- K2AuAgO4(010) slab (space group Amm2, orthorhombic), 6.4 Å film: HSE06 hybrid DFT ionization potential 4.9 eV